DFT results

Q: What does transition-state theory on ωB97M-V//r2SCAN+rVV10 give for the reaction Mo(CO)6 → Mo(CO)5* + CO at a full inhibitor layer of iodoethane (bound by EtI + H* → C2H5* + HI; 4.5 per nm²), less one molecule per cell, on a-Al2O3 slab with 7.2 surface OH per nm² (in-plane cell area 1.11 nm², pressure of the gas 10 Pa) (remark: not checked against measurements; an unconfirmed saddle; one patch of a glass that a learned potential made; the separated products may be too high; the slab has a lower form; with estimated vibrations)?
A: The log10 of the net rate per site in s⁻¹, ignoring competing reactions (150 °C) is -9.1, the log10 of the net rate per site in s⁻¹, ignoring competing reactions (250 °C) is -7.4 and the log10 of the net rate per site in s⁻¹, ignoring competing reactions (350 °C) is -6.3.

Q: What does one-shot HSE06 on r2SCAN+rVV10 orbitals and geometries give for a free-standing (100) slab of polar orthorhombic (Pca21) HfO2 with 6 cation layers (c as the polar axis, biaxial strain of -3%, no adsorbates) (remark: not checked against measurements; the k-mesh can miss a band edge)?
A: The ionisation energy (mean of both faces) is 8.74 eV, the electron affinity (mean of both faces) is 3.06 eV and the calculated band gap (counting any surface states) is 5.68 eV.

Task: estimate the r2SCAN on HSE06 geometries result for Sn_{Si} in beta-Si3N4 [#176] (charge -1, spin 1/2, about Cs symmetry, nucleus: N with 3 Si at 1.74 to 1.77 Å, 3.03 Å from the atom with the most spin) (remark: this charge is never the stable one).
Answer: quadrupole coupling eQVzz/h of ¹⁴N -2.43 MHz and net spin on the atom (in its Voronoi cell) 0.046 electrons

Task: estimate the transition-state theory on r2SCAN+rVV10 result for pinacolborane adsorbed on bare Mo(110) (1.12 nm² cell, gas at 10 Pa).
Answer: log10 of the equilibrium fractional coverage by the intact molecule, ignoring reactions (250 °C) 0.0

Q: What does r2SCAN+rVV10 give for a surface In atom (bonded to 4 O, and to Cl of the adsorbate; 1.0 Å below the adsorbate-free surface's top heavy atom) beside intact adsorbed InCl3 on bare amorphous InGaZnO4 (coverage 0.86 per nm²) (remark: one small patch, and a learned potential made the glass)?
A: The shortest bond length In-O is 1.96 Å, the longest bond length In-O is 2.40 Å and the bond length In-Cl (to the adsorbate) is 2.63 Å.

Q: What does r2SCAN+rVV10//rev-vdW-DF2 give for the elementary step *SiHF → *SiF + *H on tetragonal-phase MoSi2(110) with mixed Mo/Si termination (remark: not checked against measurements)?
A: The reaction energy (each species adsorbed separately) is 0.20 eV.

Task: estimate the HSE result for an O vacancy with added H near the interface of nitrided SiO2 on the polar faces of 4H-SiC (0.9 Å into the amorphous SiO2 from interface 1, the Si face, (0001), of 4H-SiC against nitrided SiO2) (remark: one site in one model; this method missed its lab check).
Answer: isotropic Si-29 hyperfine coupling of the atom with the most spin (charge state 0) -593.6 MHz

Q: What does ωB97X-D3(BJ) give for the gas-phase oxidative addition Ir(C2H4)Cp + NH3 → IrH(C2H4)(NH2)Cp?
A: The Hirshfeld charge on the Ir in the first reactant is 0.16 e, the N-H distance (reacting bond in the second reactant) is 1.01 Å, the N-H Mayer bond order (reacting bond in the second reactant) is 1.00 and the Hirshfeld charge on the N in the second reactant is -0.33 e.

Q: What does transition-state theory on optB88-vdW//r2SCAN+rVV10 give for the reaction [C4H9S]* + AlMe3 → Me* + [C4H9S]AlMe2* (AlMe3 = trimethylaluminium) at a full inhibitor layer of butanethiol (bound by BuSH → C4H9S* + ½ H2; 5.7 per nm²), less one molecule per cell, on bare Ru(0001) surface (in-plane cell area 1.57 nm², pressure of the gas 10 Pa) (remark: not checked against measurements; from a constrained structure, not a true saddle; the top may be a constrained point on the way into the layer; with estimated vibrations)?
A: The log10 of the rate constant of the reaction from the adsorbed state in s⁻¹ (250 °C) is 8.9.

Q: What does r2SCAN ΔSCF on r2SCAN+rVV10 geometries give for a C atom (in C7H6O; bonded to H and 2 C; one of 5 alike) of reacted benzaldehyde (inserted into a surface Si-O bond) on dried a-SiO2 slab with a free OH coverage of 1.4 nm⁻² and strained Si exposed at the surface (coverage 0.69 × 10¹⁴ cm⁻²) (remark: its lab check passed, but had no case like this; one small patch, and a learned potential made the glass; the surface is metastable, as it has a lower form; other products may be lower)?
A: The core-level C 1s binding energy (from the vacuum level of the adsorbate-free surface, calibrated to one measured line) is 289.76 eV.

Task: estimate the HSE result for a dangling bond on Ge bonded to three Ge atoms near the interface of nitrogen-incorporated GeO2 on Ge(001) (0.9 Å from interface 2 on the Ge side) (remark: one site in one model; this method missed its lab check).
Answer: isotropic Ge-73 hyperfine coupling of the atom with the most spin (charge state 0) -195.9 MHz

Task: estimate the HSE06 (relaxed in HSE06) result for O interstitial in amorphous In-Ga-Zn-O (In:Ga:Zn = 1:2:1) (site relaxing to a peroxide at q = 0, with O–Ga = 1.97 Å and O–Zn = 2.06 Å on one O, O–In = 2.15 and 2.16 Å on the other) (remark: a learned potential made the glass; not checked against measurements, and a related check on crystals missed; one site in one model).
Answer: effective correlation energy U -1.37 eV

Task: estimate the RPBE on r2SCAN geometries result for Ru migration by the vacancy mechanism in TiC [Fm-3m] (on C's site, paired with a vacancy of C) (remark: not checked against measurements; activation energies built on it missed their lab check).
Answer: migration barrier (in all three dimensions) 2.30 eV and top of the highest hop in which the guest moves (above the lowest guest-vacancy pair) 2.30 eV

Task: estimate the dielectric-dependent range-separated hybrid r2SCAN result for Al_Se point defect in suspended monolayer 2H-WSe2 (remark: such values missed their lab check).
Answer: transition level above valence band (-1/-2) 2.71 eV, transition level below conduction band (-1/-2) -0.13 eV and transition level relative to the vacuum level (-1/-2) -3.06 eV

Task: estimate the ωB97M-V/SMD//B3LYP-D4 result for H3O⁺-mediated hydrolysis of the Si–O bond of Si(OH)3-OH in water (explicit solvation by 3 further H2O, 1 mol dm⁻³ etchant, by an associative mechanism) (remark: this method missed its lab check; probably too high, as the hydronium must stay beside the bond).
Answer: Gibbs energy barrier at 25 °C (largest rise from the reactants or any minimum reached first) 67.1 kJ/mol, log10 of the Eyring rate per bond in s⁻¹ (25 °C, 1 mol/L of etchant) 1.0 and log10 of the second-order Eyring rate constant per bond in L mol⁻¹ s⁻¹ (25 °C, dilute limit) 1.0

Q: What does r²SCAN give for w-AlN:B with B at 8.33% of cation sites (zero pressure, single Al44B4N48 SQS realization, uniform (no nucleation or domain walls) switching through the layered hexagonal structure) (remark: the same calculation in r2SCAN+rVV10 missed its lab check; real films switch at far lower fields)?
A: The intrinsic coercive field from the path's steepest slope (forward) is 33.7 MV/cm and the intrinsic coercive field from the path's steepest slope (backward) is 33.6 MV/cm.